Calculated properties

r2SCAN+rVV10 gives BuSH adsorbed on bare monoclinic HfO2(-111) (coverage 0.76 per nm², intact) a shortest S(adsorbate)-Hf(surface) bond length of 2.78 Å, a shortest S-H···O hydrogen bond length, from adsorbate H to acceptor O of 1.87 Å and a largest change in S–H bond distance upon adsorption of 0.033 Å.